Computed values

[r²SCAN+D3(BJ)] monoclinic Nb2S4Se4TiZr (C2/m): mean bond length between the Nb site and its 6 nearest neighbours = 2.520 Å